| compound | space group | case | experimental value | functional | result |
|---|---|---|---|---|---|
| AlAs(1 1 0) surface | - | 8.1 Å thick film | AlAs (F-43m): ionisation energy = 6 eV | DFT (r2SCAN) | IP 5.67 eV |
| TiZrSi2 | P2_1/m, #11 | neutral Si-site vacancy (V_Si) (next to 2 Si, 3 Ti and 4 Zr), 32-atom supercell, referenced to the pure elements | - | PET-MAD-S 1.6 (machine-learned potential) | formation energy 2.39 eV |
| ZnMgSe2(11-20) surface | P3m1, #156 | 6.1 Å thick film | - | HSE06@PBE | IP 6.61 eV |
| Sn2SSe | R-3m | (11-20) surface, 8.4 Å film | - | DFT-PBE | avg. NN distance r_NN 2.697 Å; slab thickness between the outermost nuclei 6.608 Å; minimum atomic pair distance r_min 2.655 Å |
| ScGaO3 | R32, #155 | - | - | MACE-MPA-0 (machine-learned potential) | bulk modulus 177 GPa |
| beta-SiC(1 1 0) surface | - | slab thickness 20.1 Å, H-passivated | bulk SiC (3C, F-43m): band gap = 2.39 eV (298 K) | HSE06@PBE | computed band gap 2.47 eV |
| PbSiCS | R3m, #160 | - | - | DFT (r2SCAN) | computed direct gap E_g,dir 0.729 eV |
| Ta2HfSi6(0 0 1) surface | C222, #21 | 19.9 Å thick film | - | DFT-PBEsol | E_vac − E_F 4.23 eV |